According to CCSD(T) embedded in RPA+, vacancy-mediated S diffusion on the Si sublattice in SiC (3C, neutral charge state, unpaired electrons: 2) (remark: HSE06's own value at that k-point differs by 0.31 eV from that with the cell's usual sampling, so the defect's levels disperse or its state differs; The program warned of lost_moment; The region's orbitals weren't clearly set apart from the rest in both structures, so the two regions may not be alike; this method missed its lab check) has an energy barrier for migration in three dimensions of 4.84 eV.
At the DFT (r2SCAN) level, Al hopping between interstitial positions in SiO₂ (#154) (α-quartz, 1+ charge state) shows an Em along [0 0 1] of 1.41 eV and a migration barrier ΔEm in all three dimensions (upper limit) of 2.42 eV.
According to DFT (r2SCAN), Cr migration by the interstitial mechanism in ZnO (P63mc) (wurtzite, charge +3, unpaired electrons: 3) has a migration barrier in the (0 0 1) plane of 1.25 eV.
According to RPA+ on r2SCAN's orbitals, Br hopping between interstitial positions in GaSb (zinc-blende, 1+ charge state) (remark: The final single points moved r2SCAN's barrier by -0.14 eV, so it depends on the k-points, or on which electronic state a run finds; not checked against measurements) has an energy barrier for migration in three dimensions of 1.17 eV.
According to CCSD(T) embedded in RPA+, C hopping between interstitial positions in Al₂O₃ (corundum, 4+ charge state) (remark: r2SCAN's barrier changed by +0.65 eV from the smaller supercell to the larger, so it may not be converged in the cell's size; r2SCAN's value in the smaller cell, where this and the later corrections are taken, differs from the larger cell's by 0.65 eV; this method missed its lab check) has an energy barrier for migration in three dimensions of 4.10 eV.
At the hybrid DFT (HSE06) level, In vacancy diffusion in In₂O₃ (bixbyite, 3- charge state) (remark: not checked against measurements) shows an activation energy for one nearest-neighbor hop (3.36 Å) of 2.23 eV.
At the hybrid DFT (HSE06) level, vacancy-mediated Hf diffusion on the Zr sublattice in ZrO₂ (#14) (monoclinic, 4- charge state) shows an Em along [0 0 1] of 2.97 eV and a highest transition-state energy among solute hops of 2.30 eV.
According to hybrid DFT (HSE06), vacancy-mediated C diffusion on the Si sublattice in Si (diamond-cubic, 1- charge state, unpaired electrons: 1) (remark: this method missed its lab check) has an energy barrier for migration in three dimensions of 2.78 eV.